First-principles data

hybrid DFT (HSE06) predicts that MgCd2Ni2O5 (space group Cm) has a largest spin moment on one atom of 1.711 μB.
DFT (r2SCAN) predicts that VNi5 (space group C2/m, No. 12) has a density of 8.912 g/cm³, a mean distance to the nearest neighbour of 2.447 Å, a lattice constant a of 7.887 Å, a lattice constant b of 3.456 Å, a lattice constant c of 4.979 Å and a β of the conventional cell of 109.0 °.
hybrid DFT (HSE06) gives V2Se3 (space group P-31c) a largest spin moment on one atom of 2.050 μB.
DFT (r2SCAN) predicts that NaF5 (space group I4_1/amd, No. 141) has a density of 2.543 g/cm³, a mean distance to the nearest neighbour of 1.794 Å, a lattice constant a of 5.510 Å, a lattice constant c of 10.15 Å and a mean distance from the Na site to its 12 nearest neighbours of 2.706 Å.
DFT-PBEsol gives Fe3Al2Ge (space group P-3m1, No. 164) (with the lattice vectors of Fe3Al2Si) a net magnetic moment of 0.15 μB per atom.
DFT-PBEsol predicts that Y2Ru2O7 pyrochlore (-1.5% strain along the [001] axis, no transverse cell relaxation) has a net magnetic moment of 0.07 μB per atom.
PET-MAD-S 1.6 (machine-learned potential) predicts that Zn4SeTe3 (space group Cmmm, No. 65) has a formation energy of -0.31 eV per atom.
DFT (r2SCAN) gives Ti3IrPd2Ge2Si (space group Amm2, No. 38) a density of 8.796 g/cm³, a mean distance to the nearest neighbour of 2.535 Å, a lattice constant a of 3.700 Å, a lattice constant b of 11.37 Å, a lattice constant c of 6.478 Å and a mean distance from the Ir site to its 4 nearest neighbours of 2.464 Å.
DFT-PBEsol predicts that RhCuAl (space group Fmmm) has a volume of 15.6 Å³ per atom.
DFT-PBEsol gives Hf5Mn4Cu (space group P4/mmm, No. 123) (uniaxial [110] strain of +1.2%) a spin polarisation near the Fermi level of -35.51 % and a uniaxial stress, positive in tension of 1.647 GPa.
MACE-MPA-0 (machine-learned potential) gives BaIrRhO6 (space group P312, No. 149) a shear modulus (Hill average) of 27.51 GPa, a Young's modulus (Hill average) of 74.21 GPa, an elastic constant C11 of 145.8 GPa, an elastic constant C12 of 80.21 GPa, an elastic constant C13 of 49.69 GPa and an elastic constant C33 of 106.2 GPa.
PET-MAD-S 1.6 (machine-learned potential) predicts that BeZnSeTe (space group R3m, No. 160) (remark: without LO-TO splitting) has a highest zone-center phonon frequency of 503 cm⁻¹.
DFT-PBEsol gives Nb2TiZr2N5 (space group R3m, No. 160) a density of states within about 0.2 eV of the Fermi level of 0.378 states/eV per atom.
DFT (r2SCAN) predicts that WAs (space group Cmcm, No. 63) (+3% biaxial (001) strain at constant perpendicular cell length) has a density of states within about 0.4 eV of the Fermi level of 0.540 states/eV per atom, an energy relative to the unstrained cell of 38.21 meV/atom and a mean in-plane stress, positive in tension of 11.89 GPa.
evGW@r2SCAN predicts that BaSrCa4P4 (space group C2/m) has a calculated smallest direct gap of 3.079 eV.
WC predicts that Au3AgIn3Bi2 (space group C2221) has a density of states within about 0.4 eV of the Fermi level of 0.374 states/eV per atom.
BEEF-vdW predicts that Co2NiAg (space group P21/m) has a density of states within about 0.2 eV of the Fermi level of 1.052 states/eV per atom, a spin polarisation near the Fermi level of -71.34 % and a largest spin moment on one atom of 1.706 μB.
DFT (LDA) predicts that C14 Laves phase TiCr2 ((10-10)-plane biaxial strain: -0.75%) has a density of states within about 0.4 eV of the Fermi level of 0.775 states/eV per atom.
LDA+U gives Li3WO3H3 (space group R3) (remark: doubtful) a mean electron effective mass of 3.31 electron masses.
hybrid DFT (HSE06) predicts that NaLiZnS2 (space group P3m1, No. 156) ((0001)-plane biaxial strain: -0.75%) has a volume of 18.2 Å³ per atom.
rVV10 gives PdNb2Se6 (space group C2/m, No. 12) ((100)-plane biaxial strain: -1.5%) a volume of 22.5 Å³ per atom.
SevenNet-l3i5 (machine-learned potential) predicts that Ba2PBr (space group R-3m, No. 166) has a bulk modulus of 24 GPa.
PET-MAD-S 1.6 (machine-learned potential) predicts that Al6GaP4As3 (space group R3m) has a volume of 21.5 Å³ per atom.
mTASK gives CoSe2 (space group C2/m) (at 9 GPa) a density of states within about 0.2 eV of the Fermi level of 0.234 states/eV per atom.